Calculated properties

- bond scission of adsorbed NHN that gives N$_{2}$* and H* on nickel (111): RPBE//rev-vdW-DF2 (remark: not checked against measurements) Δ$_{r}$E for separately adsorbed species -1.27 eV
- reaction Al(N(CH3)2)(MeCp)* → Al(N(CH3)2)* + (MeCp)* on Al/Sc-terminated Al3Sc(111): r²SCAN+rVV10//rev-vdW-DF2 (remark: this method puts whole depositions too far uphill) Δ$_{r}$E for separately adsorbed species -0.25 eV
- dissociation step Al(N(CH$_{3}$)$_{2}$)2Br(ad) → Al(N(CH$_{3}$)$_{2}$)2(ad) + Br(ad) on the Al-terminated γ-TiAl(110) slab: rev-vdW-DF2 (remark: this method puts whole depositions too far uphill) Δ$_{r}$E for separately adsorbed species 0.24 eV
- bond scission of adsorbed CHCHCCHC that gives CCHCCHC* and H* on rhodium (111): RPBE//rev-vdW-DF2 (remark: not checked against measurements) Δ$_{r}$E for separately adsorbed species 0.35 eV
- the reaction Al(C2H5)2* + TaCl5* → Al(C2H5)2Cl* + TaCl4* on Al-terminated Al3Ta(110): r²SCAN+rVV10//rev-vdW-DF2 (remark: this method puts whole depositions too far uphill; the program warned about an electronic state) Δ$_{r}$E for separately adsorbed species -1.44 eV
- amorphous Si$_{36}$N$_{22}$C$_{28}$H$_{54}$ (SiCN:H, [H] = 39 at.%), reaction Si-N + NH3 → Si-NH2 + H-N of one molecule with one Si-N bond, Si bonded to 2 N and 2 C is attacked and N bonded to 1 H and 2 Si leaves, its remaining bonds at 116° and 118° to the one 1.77 Å bond chosen for a low TS: PBE0-D3(BJ) on r²SCAN+rVV10 geometries (remark: the same calculation in r2SCAN+rVV10 missed its lab check on reaction energies; the glass is a bond-switching model) Δ$_{r}$E relative to the infinitely separated molecule and glass, negative if exoergic -0.34 eV
- reaction of adsorbed H$_{2}$O with adsorbed I to form adsorbed HI and adsorbed OH on the Si-terminated (111) facet of CoSi$_{2}$: optB88-vdW//rev-vdW-DF2 (remark: not checked against measurements) Δ$_{r}$E for separately adsorbed species 0.60 eV
- surface reaction iPr-amd(ads) + N$_{2}$H$_{4}$(ads) → HiPr-amd(ads) + NH$_{2}$NH(ads) on Cu(111), HiPr-amd: N,N'-diisopropylacetamidine, iPr-amd: N,N'-diisopropylacetamidinate: rev-vdW-DF2 (remark: not checked against measurements) Δ$_{r}$E for separately adsorbed species -0.13 eV
- hydroxylated m-ZrO$_{2}$($\bar{1}$11) with 4.5 bridging OH/nm², reaction Hf(OtBu)4 → Hf(OtBu)3* + OtBu* (Hf(OtBu)4 = tetrakis(tert-butoxo)hafnium), A = 1.33 nm² per cell: ωB97M-V//r²SCAN+rVV10 (remark: not checked against measurements) reaction energy from the separated reactants to the adsorbed products -2.21 eV
- the reaction Ir(EtCp)(cod)* + O* → Ir(cod)* + cyclo[C(CH2CH3)(O)CHCHCHCH]* on Ir(111), cod: 1,5-cyclooctadiene: rev-vdW-DF2 (remark: this method puts whole depositions too far uphill) Δ$_{r}$E for separately adsorbed species -2.42 eV
- the reaction Mo(CH2CHCH2)(CO)2* → Mo(CH2CHCH2)(CO)* + CO* on Mo(321): r²SCAN+rVV10//rev-vdW-DF2 (remark: this method puts whole depositions too far uphill) Δ$_{r}$E for separately adsorbed species 0.00 eV
- reaction Ru(CH3NC(CH3)NCH2)(Me-amd)(CO)2* → Ru(Me-amd)(CO)2* + CH3NC(CH3)NCH2* on Ru/Si-terminated CsCl-type RuSi(110), Me-amd: N,N'-dimethylacetamidinate: optB88-vdW//rev-vdW-DF2 (remark: this method puts whole depositions too far uphill) Δ$_{r}$E for separately adsorbed species -0.76 eV
- bare (0001) face of ruthenium, reaction HfCl4 → HfCl3* + Cl* at a full inhibitor layer of diethyl disulfide (bound by Et2S2 → 2 C2H5S*; 2.5 per nm²), A = 1.57 nm² per cell: optB88-vdW//r²SCAN+rVV10 (remark: not checked against measurements; the inhibitors move aside, over an unknown barrier) reaction energy from the separated reactants to the adsorbed products -1.10 eV
- otherwise H-passivated Si(110) surface, reaction SiH2CH3* + H* → SiH2* + CH4(g) (elimination from an adsorbed fragment; the group's CH3 leaves with the other site's H) at two bonded surface atoms (Si-SiH2CH3 and Si-H), in-plane supercell area of 1.25 nm²: HSE06-D3(BJ)//r²SCAN+rVV10 (remark: not checked against measurements; the path's product lies well above the lowest) reaction energy (to the adsorbed products, before desorption) 2.22 eV
- amorphous Si$_{3}$N$_{4}$ with 4.3×10¹⁴ cm⁻² NH$_{2}$ and 4.3×10¹⁴ cm⁻² NH, reaction MoOF4 → MoOF3* + F* at a full inhibitor layer of acetic acid (bound by AcOH + NH2* → C2H3O2* + NH3; 4.3 per nm²), A = 1.16 nm² per cell: HSE06-D3(BJ)//r²SCAN+rVV10 (remark: not checked against measurements; its edge-sharing tetrahedra may be unusually reactive; one patch of a glass that a learned potential made; other bonds change too; the slab has a lower form) reaction energy from the separated reactants to the adsorbed products -1.36 eV
- reaction Ir(C2H4)2(Cp)* → Ir(C2H4)2* + (Cp)* on Al/Ir-terminated IrAl(110): r²SCAN+rVV10//rev-vdW-DF2 (remark: this method puts whole depositions too far uphill) Δ$_{r}$E for separately adsorbed species -2.16 eV
- bare (110) face of tungsten, reaction Mo(cht)(CO)3 → Mo(cht)(CO)2* + CO* (Mo(cht)(CO)3 = tricarbonyl(cycloheptatriene)molybdenum) at a full inhibitor layer of 3-hexyne (bound by hexyne → C6H9* + ½ H2; 3.4 per nm²), less one molecule per cell,, A = 1.48 nm² per cell: rev-vdW-DF2//r²SCAN+rVV10 (remark: not checked against measurements; a spectator ligand has slipped on or left its metal) reaction energy from the separated reactants to the adsorbed products -2.27 eV
- CH$_{3}$N(CH)CCHN(CH$_{2}$)CH$_{2}$* -> CH$_{3}$N(C)CCHN(CH$_{2}$)CH$_{2}$* + H* on δ-Ni$_{2}$Si(100) with Ni termination, in the b < a < c setting: RPBE//rev-vdW-DF2 (remark: not checked against measurements) Δ$_{r}$E for separately adsorbed species 0.57 eV
- reaction Ni(Me-amd)* → Ni* + Me-amd* on Al/Ni-terminated NiAl(110) precovered with 12.8 Al per nm², 0.94 nm² cell, Me-amd: N,N'-dimethylacetamidinate: rev-vdW-DF2 (remark: this method puts whole depositions too far uphill) Δ$_{r}$E for separately adsorbed species -0.36 eV
- amorphous Si$_{42}$C$_{10}$O$_{64}$ cell representing H-free SiOC with 9 at.% C, reaction Si-C + H2 → Si-H + H-C of one molecule with one Si-C bond, minimum encountered when sampling such bonds: PBE0-D3(BJ) on r²SCAN+rVV10 geometries (remark: the same calculation in r2SCAN+rVV10 missed its lab check on reaction energies; the glass is a bond-switching model) Δ$_{r}$E relative to the infinitely separated molecule and glass, negative if exoergic -1.39 eV
- OH-terminated a-MoO$_{3}$ (4.1 OH/nm²) as a model for molybdenum native oxide, reaction [C2H3O2]* + HfCl4 → Cl* + [C2H3O2]HfCl3* at a full inhibitor layer of acetic acid (bound by AcOH + OH* → C2H3O2* + H2O; 4.1 per nm²), A = 1.46 nm² per cell: optB88-vdW//r²SCAN+rVV10 (remark: not checked against measurements; a surface atom is drawn up, over an unknown barrier; in the adsorbed product the ligand only bridges to the surface; one patch of a glass that a learned potential made; other bonds change too; the reference layer relaxed to a lower form) reaction energy from the separated reactants to the adsorbed products -1.08 eV
- CNH$_{2}$* decomposition to CNH* + H* on the Si termination of C49-TiSi$_{2}$(021) in the a < c < b cell setting: r²SCAN+rVV10//rev-vdW-DF2 (remark: not checked against measurements) Δ$_{r}$E for separately adsorbed species -0.14 eV
- amorphous SiO$_{2}$ with 4.1 OH per 100 Å² of surface, reaction O-H* + HfCp(NMe2)3 → O-Hf(C5H5)(NMe2)2* + HNMe2 (HfCp(NMe2)3 = (cyclopentadienyl)tris(dimethylamido)hafnium) at a full inhibitor layer of trimethoxy(propyl)silane (bound by Si(nPr)(OMe)3 + H* → SiC5H13O2* + CH4O; 2.8 per nm²), A = 1.45 nm² per cell: ωB97M-V//r²SCAN+rVV10 (remark: not checked against measurements; one patch of a glass that a learned potential made; the slab has a lower form) ΔE, separated reactants → separated products 0.75 eV
- organosilicate glass (SiCOH) with one methyl group to three Si (modelled as Si30C10O55H30), reaction Si-CH3 + HCl → Si-Cl + CH4 of one molecule with one Si-CH3 bond, at one 1.84 Å bond picked as typical, with the attacked Si bonded to 3 O and 1 C, and the leaving C to 3 H and 1 Si at angles of 107°, 113° and 114° to the bond: PBE0-D3(BJ) on r²SCAN+rVV10 geometries (remark: the same calculation in r2SCAN+rVV10 missed its lab check on reaction energies; the glass is a bond-switching model) net reaction energy (zero at infinitely separated molecule and glass, byproduct evolved as free gas, exothermic negative) -0.95 eV